Simulation summary

[harmonic transition-state theory on r²SCAN+rVV10//rev-vdW-DF2] reaction CH3OH* → CH3* + OH* on Ru(0001) precovered with 1.3 dmpd per nm², 1.59 nm² cell, dmpd: 2,4-dimethylpentadienyl (remark: the same calculation in rev-vdW-DF2 missed its lab check on clean surfaces' barriers; a structure isn't fully relaxed): log10 kf(200 °C) in s⁻¹ = -0.4, log10 kf(300 °C) in s⁻¹ = 2.3, log10 kf(400 °C) in s⁻¹ = 4.2, 300 °C reverse rate constant per site at unit coverages, log10(k/s⁻¹) = -6.2, log10 of the reactive sticking probability at 300 °C, assuming no blocking by the layer = -7.3
[harmonic transition-state theory on RPBE//rev-vdW-DF2] surface reaction Rh(CH2CHCHCH2)* + O* ⟶ Rh(CH2CHCHCH)* + OH* on the Rh(100) slab: log10 of the forward rate constant in s⁻¹ at 200 °C, per site at unit coverages = 0.3, log10 of the forward rate constant in s⁻¹ at 300 °C, per site at unit coverages = 2.4, log10 of the forward rate constant in s⁻¹ at 400 °C, per site at unit coverages = 3.9, 300 °C reverse rate constant per site at unit coverages, log10(k/s⁻¹) = 2.0